Simulation summary

Formula & Symmetry & System & Theory & Remark & Result \\
\hline
4H-carborundum & - & carbon self-interstitial adjacent to the nitrogen interstitial (C$_\text{i}$–N$_\text{i}$), 4H polytype, charge 0, spin 1/2, about C1 symmetry, nucleus: Si with 4 C at 1.85 to 1.90 Å, 2.76 Å from the atom with the most spin & DD-PBE0 on HSE06 geometries & this charge is never the stable one & net spin on the atom (in its Voronoi cell) 0.041 electrons \\
diamond cubic elemental silicon & Fd$\bar{3}$m & substitutional germanium impurity adjacent to the hydrogen interstitial (Ge$_\text{Si}$–H$_\text{i}$), charge 0, spin 1/2, about C3v symmetry, nucleus: Si with 4 Si at 2.34 to 2.36 Å, 5.66 Å from the atom with the most spin, mean of 3 alike & PBEsol on HSE06 geometries & this charge is never the stable one; probably depends on the cell's size & net spin on the atom (in its Voronoi cell) 0.012 electrons \\
hafnium(IV) oxide (HfO$_2$) & Pca2$_1$ & silicon replacing hafnium (Si$_\text{Hf}$), charge +1, spin 1/2, about C1 symmetry, nucleus: Hf with 7 O at 2.00 to 2.72 Å, 2.72 Å from the atom with the most spin & DFT-HSE06 & the electron may be partly the host's own & net spin on the atom (in its Voronoi cell) -0.002 electrons; net d spin on the atom (in its PAW sphere) -0.002 electrons \\
alpha-quartz SiO2 & P3221 & interstitial H next to interstitial O, charge 0, spin 1/2, about C1 symmetry, nucleus: Si with 4 O at 1.60 to 1.64 Å, 2.68 Å from the atom with the most spin & DD-PBE0 on HSE06 geometries & - & net spin on the atom (in its Voronoi cell) -0.005 electrons \\
β-Si3N4 & P63/m & Ge on Si's site, charge -1, spin 1/2, about Cs symmetry, nucleus: Si with 4 N at 1.71 to 1.74 Å, 5.88 Å from the atom with the most spin, mean of 2 alike & PBEsol on HSE06 geometries & this charge is never the stable one & net spin on the atom (in its Voronoi cell) 0.008 electrons \\